crystal	system	theory	remark	result
the transition state of the gas-phase addition MoOF4 + BCl3 → Mo(BCl2O)ClF4	singlet path, step 2 of 2	ωB97X-D3(BJ)	-	B-Cl distance (bond that the reaction breaks) 2.29 Å; B-Cl Mayer bond order (bond that the reaction breaks) 0.39; Mo-Cl distance (bond that the reaction forms) 2.41 Å; Mo-Cl Mayer bond order (bond that the reaction forms) 0.88; B-O distance (bond that the reaction forms) 1.45 Å; B-O Mayer bond order (bond that the reaction forms) 0.88
amorphous In-Zn mixed oxide with a molar In-to-Zn ratio of 1:1	O atom (bonded to 4 Zn; 2.34 Å from the defect) at interstitial H (charge +1; as a hydroxyl; nearest metals Zn at 2.5 Å, Zn at 2.6 Å, Zn at 2.6 Å, Zn at 2.7 Å and Zn at 2.7 Å)	LAK on r²SCAN geometries	such values missed their lab check; a learned potential made the glass; the structure isn't a minimum in HSE06; includes a lasting rearrangement of the glass	quadrupole coupling C_Q of ¹⁷O 1.96 MHz
metal–ferroelectric–metal stack (P4mm BaTiO3 (001) film, RhAl (001) electrodes with Rh termination, short-circuited)	16 cation planes thick, ending in TiO2 below and BaO above, CsCl-type RhAl strained to fit the film, abrupt single-domain model, polarized toward the top interface	r²SCAN+rVV10	the same calculation in HSE06 missed its lab check; the electrode is strained by up to 5.7%	electron barrier (interface that the polarization points away from) 0.32 eV; electron barrier (interface that the polarization points toward) 0.47 eV; hole barrier (interface that the polarization points away from) 1.91 eV; hole barrier (interface that the polarization points toward) 1.76 eV
an adatom of Pt on free-standing monolayer 2H-MoSe2	-	rev-vdW-DF2	-	most stable charge with Fermi level in mid gap 0.00 e
aniline adsorbed on bare Cu(111)	coverage 1.14 per nm², intact	r²SCAN+rVV10	-	shortest bond from adsorbate N to surface Cu 2.21 Å; largest change in C-N bond length on adsorption 0.020 Å
amorphous indium gallium zinc oxide with an atomic ratio of In:Ga:Zn = 3:1:2	Zn atom (bonded to 4 O at 1.95 to 2.07 Å), defect-free, melt-quenched sample 7	r2SCAN	such values missed their lab check; a learned potential made the glass	quadrupole coupling C_Q of ⁶⁷Zn -14.4 MHz; field-gradient asymmetry η 0.63
Al_Hf at the 180° domain wall on (010) in polar orthorhombic HfO2 (space group Pca2_1)	with the tetragonal pattern reversed and the polar layers in register, which is locally Pbca, at -2% biaxial strain across the polar axis, charge -1, defect at (0, 0, 0) of the non-polar parent's cell, one defect per 52 Å² of wall, wall moving with oxygen crossing the cation plane	r²SCAN on r²SCAN+rVV10 geometries	not checked against measurements; uncorrected for its images' field, which can attract the wall	barrier for the wall to step through the defect (easier direction) 0.600 eV; barrier for the wall to step through the defect (harder direction) 0.834 eV; highest overall climb for the wall to pass the defect (easier direction) 0.991 eV; highest overall climb for the wall to pass the defect (harder direction) 1.001 eV
aqueous complex formation ([Ru(HO2)(H2O)5]^2+ + HO2^- = [Ru(HO2)2(H2O)4]^+ + H2O)	ligand, in any protonation state: peroxide	LC-ωPBE-D3(BJ)/SMD//B3LYP-D4 with no outer waters	the same calculation in ωB97M-V/SMD missed its lab check; the method's mean absolute error on like measurements is 8.8 log units	log10 of the binding constant at 25 °C 21.5